Compound & Symmetry & System & Functional & Remark & Highest zone-center phonon [cm⁻¹] \\
\hline
ZnSiN2 & I-42d & +1% biaxial strain in the (110) plane & GGA-PBEsol & without LO-TO splitting & 863 \\